Computed values

- SrMgNi8Sn4 (I422): r²SCAN V/N 16.2 Å³ per atom
- Y4BSe2S (I-4m2): r²SCAN V/N 22.3 Å³ per atom
- Cs2UCd2As4 (C2/m): r²SCAN+rVV10 V/N 30.1 Å³ per atom
- HfPdPt6 (P4/mmm): r²SCAN V/N 15.6 Å³ per atom
- RbMnZrSe3 (Cmcm): r²SCAN+rVV10 V/N 25.9 Å³ per atom
- Ac2CdCl8 (C2/m): r²SCAN+rVV10 V/N 27.9 Å³ per atom
- Ba2Ca3InAl5 (P-6m2): r²SCAN V/N 28.3 Å³ per atom
- Au5Zn4Sn (P4/mmm): r²SCAN V/N 16.9 Å³ per atom